Calculated properties

crystal & space group & case & theory & remark & result \\
\hline
rhombohedral LaAlO3 & R-3c & interstitial H, in the lowest form on its migration path & r²SCAN & rough, as the host's stress is far from linear; a rival form or path lies close; not checked against measurements & relaxation volume ΔV_rel of the -1 charge state, Fermi energy at the valence band edge 6.0 Å^3; defect relaxation volume in charge state -1 at EF = E_CBM 6.9 Å^3 \\
c-In2O3 & - & oxygen vacancy, energetically preferred configuration in each charge state & r²SCAN & not checked against measurements & relaxation volume ΔV_rel of the +2 charge state, Fermi energy at the valence band edge 4.2 Å^3; defect relaxation volume in charge state +2 at EF = E_CBM 15.0 Å^3; minimum dE_f/dε over defect orientations for biaxial tensile strain in the (001) plane, q = +2, EF at the VBM -46 meV/%; largest (most positive) strain derivative of the formation energy among defect orientations, (001) biaxial tension, charge state +2, Fermi level at the valence band maximum -41 meV/%; lowest slope of formation energy vs. tensile strain among defect orientations, uniaxial stress along [110], charge +2, Fermi level at the valence band maximum -38 meV/%; strain coefficient of the formation energy (tension positive) for uniaxial loading along [110] with free lateral relaxation, most positive over orientations, charge +2, Fermi level at EV 8 meV/% \\